DFT results

crystal; symmetry; system; functional; remark; substitution energy E_sub [eV]
Nb4NiSi; P4/mcc, tetragonal; Pt-on-Ni substitution (PtNi), 1-in-4 replacement; GGA-PBEsol; -; -0.67
Zr2N; P42/mnm, tetragonal; Se-on-N substitution (SeN), 1-in-8 replacement; GGA-PBE; doubtful: it includes the strain energy of another functional's geometry; 2.98
InN; F-43m, cubic; O-on-N substitution (ON), 1-in-16 replacement; r2SCAN meta-GGA; -; -2.61
CdCl2; -; S-on-Cl substitution (SCl) in a sheet, 1-in-24 replacement; GGA-PBEsol; -; 2.69
Ru; Fm-3m, cubic; Al on a lattice site (AlRu), 1-in-27 replacement; PET-OMat-S (machine-learned potential); -; -0.90
TiSnF8; Cmmm, orthorhombic; Bi-on-Ti substitution (BiTi), 1-in-4 replacement; PBE+D3(BJ); -; 6.98
Ge3Si3N8; C2, monoclinic; B-on-Si substitution (BSi) (site 2 of 2), 1-in-6 replacement; DFT-LDA; -; 2.78
MgCdZnO3; Cm, monoclinic; In-on-Zn substitution (InZn), 1-in-6 replacement; GGA-PBEsol; -; 0.23
Mo2S2SeTe; P3m1, trigonal; Bi-on-S substitution (BiS) (site 2 of 2), 1-in-8 replacement; LAK; doubtful: it includes the strain energy of another functional's geometry; 2.40
HfTiNi2Sn2; Pmn21; In substituting for Sn (next to 4 Hf, 4 Ni and 2 Ti), 1 in 8; DFT-LDA; doubtful: it includes the strain energy of another functional's geometry; 1.21
MnFe2Al; Immm, orthorhombic; Cd-on-Al substitution (CdAl), +0.75% biaxial strain in the (100) plane (cubic {110}), 1 in 8 substituted; r2SCAN meta-GGA; doubtful: it includes the strain energy of another functional's geometry; 2.62
AuGaAl; I-4m2, tetragonal; Li-on-Ga substitution (LiGa), biaxial ε∥ = +4.5% on (001), doping level 1/8; PET-OMAD-S (machine-learned potential); -; -0.24
BeTeO4; I-4, tetragonal; In-on-Be substitution (InBe), 1-in-5 replacement; r2SCAN meta-GGA; -; 3.67
W3MoS4Se4; Pmm2, orthorhombic; Te-on-Se substitution (TeSe) (site 1 of 2), 1-in-8 replacement; DFT-LDA; doubtful: it includes the strain energy of another functional's geometry; 0.94
SnGeO4; P2/c; H substituting for O (next to 1 Ge and 2 Sn), 1 in 16; r2SCAN meta-GGA; -; 4.77
PbGeO4; Cmmm, orthorhombic; Bi-on-Pb substitution (BiPb), 1-in-4 replacement; GGA-PBE; -; -0.35
B3 AlP; -; Cd-on-Al substitution (CdAl), 1-in-16 replacement; GGA-PBE; doubtful; 2.03
Sn2S3Te; P3m1, trigonal; Se-on-Te substitution (SeTe), 1-in-4 replacement; vdW-DF; doubtful: it includes the strain energy of another functional's geometry; -0.62
GaAlInP3; P3m1, trigonal; Mg-on-Al substitution (MgAl), 1-in-4 replacement; PBE+D4; doubtful: it includes the strain energy of another functional's geometry; 0.96
WNbS2Se2; P3m1; P substituting for Se (next to 3 Nb), 1 in 8; r2SCAN meta-GGA; doubtful: it includes the strain energy of another functional's geometry; 1.66
WMo3S4Te4; P3m1, trigonal; Se-on-S substitution (SeS) (site 3 of 4), 1-in-16 replacement; MACE-MPA-0 (machine-learned potential); doubtful: it includes the strain energy of another functional's geometry; 0.18
TaV2 Laves phase; Fd-3m, cubic; Mo-on-Ta substitution (Mo_Ta), 1-in-8 replacement; GGA-PBEsol; -; 0.08
VSSe; P63mc, hexagonal; As-on-S substitution (As_S), 1-in-8 replacement; PBE+D3(BJ); -; 1.50
TaRuSb; F-43m, cubic; Mn-on-Ru substitution (MnRu), 1-in-8 replacement; TPSS; doubtful: it includes the strain energy of another functional's geometry; 0.95
La2AgCuSi2; P-6m2; In substituting for Ag, 1 in 4; PBE+D3; doubtful: it includes the strain energy of another functional's geometry; -0.24
SrCu2Sb2; Cmme, orthorhombic; Pd-on-Cu substitution (PdCu) (5-fold site), 1-in-12 replacement; PET-OMat-S (machine-learned potential); -; -1.01
MgZn4SSe4; R3m, rhombohedral; Li-on-Zn substitution (LiZn) (site 2 of 4), 1-in-12 replacement; GGA-PBE; doubtful: it includes the strain energy of another functional's geometry; 0.10
In3Al4P3As4; R3m; Ge substituting for P (site 3 of 3), 1 in 12; SevenNet-l3i5+D3(BJ) (machine-learned potential); -; 1.12
Li2VAlO4; P2/m, monoclinic; Sn-on-Al substitution (Sn_Al), 1-in-4 replacement; GGA-PBE; -; 5.21
Pd5InAs; P4/mmm; Co substituting for Pd (12-fold site), 1 in 20; GGA-PBEsol; -; 1.62
Zr2GeSiO8; I-4, tetragonal; Y-on-Zr substitution (YZr) (site 1 of 2), 1-in-4 replacement; DFT-LDA; doubtful: it includes the strain energy of another functional's geometry; 2.15
Hg2ZnTe3; C2; In substituting for Hg, 1 in 8; DFT-LDA; doubtful: it includes the strain energy of another functional's geometry; 0.07